Calculated properties

[DFT (PBE)] A15 V3Sn (space group Pm-3n), +1% biaxial strain in the (001) plane: density of states within about 0.2 eV of the Fermi level = 1.455 states/eV per atom, energy relative to the unstrained cell = 1.250 meV/atom, mean in-plane stress, positive in tension = 1.777 GPa
[rev-vdW-DF2] TiNbN₂ (space group P4/mmm), ε_[001] = +1%, uniaxial: density of states within about 0.2 eV of the Fermi level = 0.455 states/eV per atom, mean Fermi velocity = 8.038 10⁵ m/s, energy relative to the unstrained cell = 2.039 meV/atom, uniaxial stress, positive in tension = 6.024 GPa
[LDA (VWN)] VSnS4, sheet, +2% biaxial strain in its plane: density of states within about 0.2 eV of the Fermi level = 0.466 states/eV per atom, spin polarisation near the Fermi level = 36.64 %, largest spin moment on one atom = 0.551 μB
[RPBE] Pt3PdGeSi3 (space group Pm), +1.6% biaxial strain in the (001) plane: density of states within about 0.2 eV of the Fermi level = 0.251 states/eV per atom
[DFT (PBE)] TiMoGeSi₃ (space group C2): density of states within about 0.2 eV of the Fermi level = 0.419 states/eV per atom
[DFT (PBE)] AuLi (space group P6₃/mmc): density of states within about 0.2 eV of the Fermi level = 0.254 states/eV per atom, mean Fermi velocity = 8.257 10⁵ m/s
[DFT (r2SCAN)] zinc-blende tantalum monocarbide: density of states within about 0.2 eV of the Fermi level = 0.319 states/eV per atom, mean Fermi velocity = 7.611 10⁵ m/s
[rSCAN] Li2AuAgSn2 (space group P-6m2), +1% biaxial strain in the (0001) plane: density of states within about 0.2 eV of the Fermi level = 0.255 states/eV per atom
[DFT (PBE)] HfSeTe, 2D sheet: density of states within about 0.2 eV of the Fermi level = 0.171 states/eV per atom
[DFT (PBEsol)] CuIn₂ (space group P3̄m1): density of states within about 0.2 eV of the Fermi level = 0.330 states/eV per atom, mean Fermi velocity = 11.17 10⁵ m/s
[DFT-LDA] RuIrNi₂Al₄ (space group R3̄m): density of states within about 0.2 eV of the Fermi level = 0.543 states/eV per atom
[PBE+SOC] TiWMoSi₆ (space group Fmm2): density of states within about 0.2 eV of the Fermi level = 0.322 states/eV per atom
[LAK] Ag₆InSn (space group P4/mmm) (remark: doubtful): density of states within about 0.2 eV of the Fermi level = 0.344 states/eV per atom
[RPBE] Co₂PtSi₆ (space group Immm), in the unit cell of Co₂NiSi₆: density of states within about 0.2 eV of the Fermi level = 0.238 states/eV per atom
[rSCAN] HfTaC₂ (space group R3̄m): density of states within about 0.2 eV of the Fermi level = 0.262 states/eV per atom, mean Fermi velocity = 7.921 10⁵ m/s
[DFT (PBE)] SrBaRhO4 (space group I4mm), +2.4% biaxial strain in the (001) plane (remark: doubtful): density of states within about 0.2 eV of the Fermi level = 0.632 states/eV per atom, spin polarisation near the Fermi level = -45.57 %, largest spin moment on one atom = 0.564 μB